DFT results

1. CoMnScSbO₆ (space group R3): r2SCAN average volume per atom 11.3 Å³/atom